We ran r²SCAN on TaTi2WMo2 [P4/mmm, No. 123] and found that its mean density of states in a window of roughly ±0.4 eV centred on EF is 1.285 states/eV per atom, its shear modulus (VRH average) is 32.85 GPa, its modulus of elasticity (Hill average) is 93.52 GPa, its c11 is 281.7 GPa, its c12 is 159.7 GPa and its c13 is 171.2 GPa.
When a neutral Rh vacancy in ScHfRhZn [F-43m] (32-atom cell) is calculated with r²SCAN, the mean density of states in a window of roughly ±0.4 eV centred on EF is 0.661 states/eV per atom.
We ran SCAN+rVV10 on Ru_{Co} in Co2FeAl [Fm-3m, No. 225] (x_Ru = 12.5%) and found that its mean density of states in a window of roughly ±0.4 eV centred on EF is 0.380 states/eV per atom, its spin polarization near the Fermi level is 10.18 %, its cell spin magnetic moment is 19.03 μB and its largest on-site spin moment is 2.909 μB.
When PdNiCuGa [I-4m2] is calculated with r2SCAN+SOC, the mean density of states in a window of roughly ±0.4 eV centred on EF is 0.326 states/eV per atom.
We ran DFT-LDA on Sc3PdNi2 [P4/mmm, No. 123] and found that its mean density of states in a window of roughly ±0.4 eV centred on EF is 0.704 states/eV per atom.
We ran HSE on SrRhPF [P4/nmm, No. 129] and found that its mean density of states in a window of roughly ±0.4 eV centred on EF is 0.370 states/eV per atom.
We ran r²SCAN on a neutral Ti-on-Nb antisite in TiNbMo2 [Fm-3m] (32-atom cell) and found that its mean density of states in a window of roughly ±0.4 eV centred on EF is 1.187 states/eV per atom.
When a neutral B-on-Ga antisite in YRu2Ga2B [P4/mmm] (24-atom cell) is calculated with OFR2, the mean density of states in a window of roughly ±0.4 eV centred on EF is 0.343 states/eV per atom.
When C14 Be2W is calculated with HSE12s+SOC, the mean density of states in a window of roughly ±0.4 eV centred on EF is 0.160 states/eV per atom.
We ran r2SCAN+SOC on Ru6ZnSi5 [C2/m] and found that its mean density of states in a window of roughly ±0.4 eV centred on EF is 0.285 states/eV per atom.
We ran DFT-LDA on Ti_{W} in WB2 [R-3m, No. 166] (x_Ti = 7.14%) and found that its mean density of states in a window of roughly ±0.4 eV centred on EF is 0.282 states/eV per atom.
We ran r2SCAN+SOC on In_{Pd} in TiPt9Pd2 [P4/mmm, No. 123] (1 out of 4) and found that its mean density of states in a window of roughly ±0.4 eV centred on EF is 0.927 states/eV per atom.
When Ta_{Nb} in NbW2Mo [Fm-3m, No. 225] (x_Ta = 6.25%) is calculated with GGA-PBEsol, the mean density of states in a window of roughly ±0.4 eV centred on EF is 0.539 states/eV per atom.
When neutral V_{Pt} (site 3 of 4) in YZr2Pt9 [P4/mmm, No. 123] (calculated in a cell of 24 atoms) is calculated with r²SCAN, the mean density of states in a window of roughly ±0.4 eV centred on EF is 0.354 states/eV per atom.
When Ge2Si5C [P3m1, No. 156] is calculated with GFN1-xTB (tight binding), the mean density of states in a window of roughly ±0.4 eV centred on EF is 0.169 states/eV per atom.
When NbCoSi [P-62m, No. 189] is calculated with mBEEF, the mean density of states in a window of roughly ±0.4 eV centred on EF is 0.775 states/eV per atom.
When Co_{Ir} in TiIrPdCu [F-43m, No. 216] (1 out of 8) is calculated with GGA-PBEsol, the mean density of states in a window of roughly ±0.4 eV centred on EF is 0.410 states/eV per atom, the spin polarization near the Fermi level is 0.70 %, the cell spin magnetic moment is 0.171 μB and the largest on-site spin moment is 0.287 μB.
When Ta2Ti3Nb4 [Fmmm, No. 69] is calculated with LDA (VWN), the mean density of states in a window of roughly ±0.4 eV centred on EF is 1.612 states/eV per atom.
We ran HSE on Y_{In} in Bi2Te3-type In2Te3 (1 out of 14) (remark: doubtful: the cells may differ in a second way, such as a distortion that only some of them made, so their differences needn't come from the stated change) and found that its mean density of states in a window of roughly ±0.4 eV centred on EF is 0.079 states/eV per atom.
When a neutral Y vacancy in Y3PdZn3Si2 [P31m] (27-atom cell) is calculated with r2SCAN+D3(BJ), the mean density of states in a window of roughly ±0.4 eV centred on EF is 0.414 states/eV per atom.
We ran r²SCAN on Ba2IrZnN [P4/mmm, No. 123] and found that its mean density of states in a window of roughly ±0.4 eV centred on EF is 0.493 states/eV per atom.
When neutral O_{i} in Ta2CoAl3 [P6_3/mmc, No. 194] (calculated in a cell of 36 atoms) is calculated with r2SCAN+rVV10, the mean density of states in a window of roughly ±0.4 eV centred on EF is 0.602 states/eV per atom.
When neutral B_{i} in Y6Ge2As3Se [P-1, No. 2] (calculated in a cell of 36 atoms) is calculated with HSE, the mean density of states in a window of roughly ±0.4 eV centred on EF is 0.178 states/eV per atom.
We ran WC on neutral C_{i} in ScHf3Zn8 [P3m1, No. 156] (calculated in a cell of 36 atoms) and found that its mean density of states in a window of roughly ±0.4 eV centred on EF is 0.745 states/eV per atom.